Simulation summary

Calculations on CaC2-type strontium carbide with DFT-r2SCAN yield an electron Fröhlich parameter α<sub>e</sub> of 2.45, an electron polaron binding energy of 107 meV, a polaron effective mass m*<sub>p</sub> (electron) of 0.82 m0, a dimensionless Fröhlich hole–phonon coupling constant of 5.98 and an average LO phonon energy of 42 meV.
With r²SCAN + spin-orbit coupling, we obtain for valence-band holes in Ca<sub>3</sub>Al<sub>2</sub>P<sub>4</sub> (No. 15) a thermoelectric power (TEP) at 600 K with doping of 1e+18 per cubic centimetre of 504 uV/K, a thermoelectric power (TEP) at 600 K with doping of 1e+19 per cubic centimetre of 309 uV/K, a thermoelectric power (TEP) at 600 K with doping of 1e+20 per cubic centimetre of 137 uV/K and a thermoelectric power (TEP) at 600 K with doping of 1e+21 per cubic centimetre of 46 uV/K.
Calculations on BaSi6ON8 (Imm2) (at 300 K) with DFT-r2SCAN yield a phonon frequency at which cumulative κ<sub>lat</sub> reaches 50% of the total of 183 1/cm and a phonon frequency at which cumulative κ<sub>lat</sub> reaches 90% of the total of 429 1/cm.
Calculations on CsTmCdTe3 (Cmcm) (at 300 K) with r²SCAN+rVV10 yield a median phonon mean free path for heat conduction of 16 nm, a κ-weighted median phonon speed of 1.3 km s⁻¹ and a median lifetime of heat-carrying phonons of 12 ps.
Calculations on marcasite-type ruthenium dinitride with DFT-r2SCAN yield an atomic volume of 9.0 Å^3/atom.
Calculations on holes in BaYCuS3 (Cmcm) with HSE06 + spin-orbit coupling yield a largest ratio of power factor to scattering time at 300 K with a thermopower of at least 100 μV/K in magnitude of 9.0 ×10¹⁰ W/(m K² s).
With DFT-r2SCAN, we obtain for BaNdGaO<sub>4</sub> (No. 19) an elastic tensor component C<sub>11</sub> of 218 GPa, an elastic tensor component C<sub>12</sub> of 47.3 GPa, an elastic tensor component C<sub>13</sub> of 77.6 GPa, an elastic tensor component C<sub>22</sub> of 158 GPa, an elastic tensor component C<sub>23</sub> of 85.9 GPa and an elastic tensor component C<sub>33</sub> of 220 GPa.
Calculations on n-type conduction in triclinic C₁₈H₁₅AgN₄O₄ (P1̄, no. 2) with HSE06 + spin-orbit coupling (remark: The electrons are so heavy that they may hop rather than move in bands, which the calculation assumes) yield a thermoelectric power (TEP) at 900 K with doping of 1e+18 per cubic centimetre of -785 uV/K, a thermoelectric power (TEP) at 900 K with doping of 1e+19 per cubic centimetre of -587 uV/K, a thermoelectric power (TEP) at 900 K with doping of 1e+20 per cubic centimetre of -388 uV/K and a thermoelectric power (TEP) at 900 K with doping of 1e+21 per cubic centimetre of -187 uV/K.